Calculated properties

Compound & Symmetry & Theory & Result \\
\hline
U3N5 & P-1 & PET-OMat, harmonic, on a structure that the potential relaxed and DFT didn't & lowest optical phonon at Γ (negative if imaginary) by a learned potential 83 cm⁻¹; highest phonon at Γ without the LO shift by a learned potential 603 cm⁻¹; lowest phonon among the waves that double the cell (negative if imaginary) by a learned potential 48 cm⁻¹; most imaginary phonon (negative, or 0 if there is none) by a learned potential 0 cm⁻¹; top of the phonon spectrum by a learned potential 603 cm⁻¹; mean phonon frequency by a learned potential 290 cm⁻¹ \\
monoclinic Y3GeTaCl5 & Pm, no. 6 & PET-OMat, harmonic, on a structure that the potential relaxed and DFT didn't & lowest optical phonon at Γ (negative if imaginary) by a learned potential -2 cm⁻¹; highest phonon at Γ without the LO shift by a learned potential 286 cm⁻¹; lowest phonon among the waves that double the cell (negative if imaginary) by a learned potential -2 cm⁻¹; top of the phonon spectrum by a learned potential 301 cm⁻¹ \\
orthorhombic CaNb4Pd2 & Cmmm, no. 65 & PET-MAD, harmonic, on a structure that the potential relaxed and DFT didn't & lowest optical phonon at Γ (negative if imaginary) by a learned potential 3 cm⁻¹; highest phonon at Γ without the LO shift by a learned potential 253 cm⁻¹; lowest phonon among the waves that double the cell (negative if imaginary) by a learned potential -37 cm⁻¹; most imaginary phonon (negative, or 0 if there is none) by a learned potential -37 cm⁻¹; top of the phonon spectrum by a learned potential 267 cm⁻¹ \\
Nd2Pd3Sb4 & P4/nmm & PET-OMat, harmonic, on a structure that the potential relaxed and DFT didn't & lowest optical phonon at Γ (negative if imaginary) by a learned potential 22 cm⁻¹; highest phonon at Γ without the LO shift by a learned potential 204 cm⁻¹; lowest phonon among the waves that double the cell (negative if imaginary) by a learned potential 11 cm⁻¹; most imaginary phonon (negative, or 0 if there is none) by a learned potential 0 cm⁻¹; top of the phonon spectrum by a learned potential 208 cm⁻¹; mean phonon frequency by a learned potential 102 cm⁻¹ \\